DFT results

compound, space group, system, functional, cell volume per atom [A^3/atom]
trigonal InGa₃P₃Sb, #156, under 2 GPa pressure, DFT (PBEsol), 23
Cu2Si, P-62m, -, r2SCAN meta-GGA, 12